Within DFT-LDA, the (110) surface of AuCu2 in No. 139 (10.8 Å thick) is found to have a work function φ of 5.3 eV.
The (11-20) surface of WN2 in No. 181 (9.7 Å thick) was studied in r²SCAN, where its work function φ equals 5.3 eV.
Within DFT-LDA, a 2D form of HfZrV2Se8 in No. 12 (2L) is found to have a work function φ of 5.7 eV.
The (10-10) surface of ZrCoGa in No. 189 (19.8 Å thick) was studied in GGA-PBEsol, where its work function φ equals 4.1 eV.